Simulation summary

[HSE06 on r2SCAN geometries] amorphous InGaZnO4 (cooled at 270 K/ps), O atom (bonded to 2 Ga and 2 Zn; 3.72 Å from the defect) at an O vacancy (charge 0; the missing O was bonded to 2 In, 1 Ga and 1 Zn; nearest metals Ga at 1.5 Å, Zn at 2.2 Å, In at 2.3 Å, In at 2.8 Å and Ga at 3.3 Å) (remark: such values missed their lab check; a learned potential made the glass): ¹⁷O quadrupolar coupling constant C_Q = 2.73 MHz